Computed values

Task: estimate the DFT-PBE result for NbCoPb [F-43m].
Answer: formation energy 0.1 eV/atom

Q: What does DFT-HSE06 give for Ge3Si [P3m1]?
A: The computed VBM–CBM gap is 0.7 eV.